Computed values

Formula & Symmetry & System & Theory & Remark & Isotropic ¹⁷⁷Hf hyperfine coupling a [MHz] & Axial ¹⁷⁷Hf hyperfine coupling b (A∥ = a + 2b) [MHz] \\
\hline
monoclinic HfO2 & P21/c & vacancy of O next to a vacancy of O, charge +1, spin 1/2, on the O site with 4 Hf at a mean 2.20 Å and the O site with 3 Hf at a mean 2.08 Å, about C1 symmetry, nucleus: Hf with 7 O at 2.04 to 2.25 Å, 3.39 Å from the atom with the most spin & r²SCAN on HSE06 geometries & hardly checked against measurements for such a metal; the orbital term is left out, and may be large; the isotropic part lacks core polarization & 10.7 & 0.29 \\